First-principles data

Rh4Zn3Bi in I4/mmm
functional: optB88-vdW
remark: doubtful: it includes the strain energy of another functional's geometry
E_form: -0.2 eV per atom

KInS2 in C2
functional: r²SCAN
E_form: -1.1 eV per atom

GdSn in Pm-3m
functional: MACE-MPA-0 (machine-learned potential)
E_form: -0.6 eV per atom

MgPd5Al4 in P4/mmm
functional: DFT-LDA
remark: doubtful: it includes the strain energy of another functional's geometry
E_form: -0.9 eV per atom

1T-NbTe2
functional: PET-MAD-S 1.6 (machine-learned potential)
remark: doubtful: it includes the strain energy of another functional's geometry
E_form: -0.5 eV per atom

Au2CdZn in P4/mmm
functional: DFT-LDA
remark: doubtful: it includes the strain energy of another functional's geometry
E_form: -0.2 eV per atom

ScInS2 in R-3m
functional: r²SCAN
E_form: -1.5 eV per atom

IrPtCu2Al2 in Fmm2
functional: GGA-PBEsol
E_form: -0.1 eV per atom

NaAg3SnTe4 in P-43m
functional: GGA-PBEsol
E_form: -0.1 eV per atom

HfPt2S2Se4 in Cm
functional: rev-vdW-DF2
E_form: -0.7 eV per atom

PbWS2Se2 in C2/m
functional: r2SCAN+rVV10
E_form: -0.4 eV per atom

MnBGe in P21/m
functional: HSE
E_form: 0.5 eV per atom

Ni3CuInBi in P3m1
functional: DFT-LDA
remark: doubtful: it includes the strain energy of another functional's geometry
E_form: 0.1 eV per atom

Sr3Cd2Sn2 in Immm
functional: r²SCAN
remark: doubtful: it includes the strain energy of another functional's geometry
E_form: -0.6 eV per atom

HfZrNb2N4 in P3m1
functional: rev-vdW-DF2
E_form: -1.1 eV per atom

GaB3P2Sb2 in Amm2
functional: r²SCAN
E_form: 0.1 eV per atom

NiV2O6 in Cmmm
functional: GGA-PBEsol
remark: doubtful
E_form: -2.0 eV per atom

Pb2WTiO6 in C2/m
functional: TM
E_form: -2.0 eV per atom

BaSrSnBiO6 in F-43m
functional: r²SCAN
E_form: -2.2 eV per atom

CsHgN3O6 in R3
functional: MACE-MPA-0 (machine-learned potential)
E_form: -0.7 eV per atom

La2Fe2O3S2 in I4/mmm, spins ferromagnetic
functional: GGA-PBEsol
E_form: -2.1 eV per atom

fluorite-type SiO2
functional: TM
remark: doubtful: it includes the strain energy of another functional's geometry
E_form: -1.7 eV per atom
measured: SiO2 (cristobalite): formation enthalpy = -909.5 kJ/mol (298 K, marked uncertain)

InIrLi2 in I4/mmm
functional: SG4
E_form: -0.1 eV per atom

PdPtSi2 in Pmc21
functional: vdW-DF-C09
E_form: -0.6 eV per atom

FeNb2S6 in Cc
functional: rVV10
E_form: -0.9 eV per atom

Eu2CuAu3Sn4 in C222
functional: GGA-PBEsol
E_form: -0.5 eV per atom

Sc4Pt3In in R-3m
functional: PET-OMat-S (machine-learned potential)
E_form: -1.0 eV per atom

NbW5Mo in Fmm2
functional: PET-MAD-S 1.6 (machine-learned potential)
E_form: 0.0 eV per atom

Pb2Bi2S5 in P3m1, P3m1 order with 36% unlike pairs
functional: r2SCAN+rVV10
remark: doubtful: it includes the strain energy of another functional's geometry
E_form: -0.6 eV per atom

PbGe2SeTe2 in I4/mmm
functional: r2SCAN+rVV10
remark: doubtful: it includes the strain energy of another functional's geometry
E_form: -0.2 eV per atom

PtNbMoS6 in P3m1
functional: PET-OMat-S (machine-learned potential)
remark: doubtful: it includes the strain energy of another functional's geometry
E_form: -0.6 eV per atom

Hg3ZnSTe3 in R3m
functional: DFT-LDA
E_form: -0.2 eV per atom